We ran r2SCAN+rVV10 on the reaction Si-O + HF → Si-F + H-O of one molecule with one Si-O bond in low-density SiO₂ glass (at one 1.62 Å bond picked for a low transition state, with the attacked Si bonded to 4 O, and the leaving O to 2 Si at an angle of 129° to the bond, with the molecule beside it, before it reacts) (remark: the glass is a bond-switching model) and found that its internuclear distance r between the attacked silicon and the leaving oxygen is 1.62 Å, its interatomic distance from the attacked Si center to the F of the reacting molecule is 3.49 Å, its interatomic distance between the reacting molecule's F and the migrating H is 0.94 Å and its separation between the departing oxygen and the hydrogen being transferred is 3.62 Å.

We ran r2SCAN+rVV10 on the reaction Si-O + HBr → Si-Br + H-O of one molecule with one Si-O bond in organosilicate glass (SiCOH) with two methyl groups to three Si (modelled as Si27C18O45H54) (at one 1.65 Å bond picked for a low transition state, with the attacked Si bonded to 3 O and 1 C, and the leaving O to 2 Si at an angle of 127° to the bond, in the product) (remark: the glass is a bond-switching model) and found that its internuclear distance r between the attacked silicon and the leaving oxygen is 3.40 Å, its interatomic distance from the attacked Si center to the Br of the reacting molecule is 2.25 Å, its interatomic distance between the reacting molecule's Br and the migrating H is 2.43 Å and its separation between the departing oxygen and the hydrogen being transferred is 0.97 Å.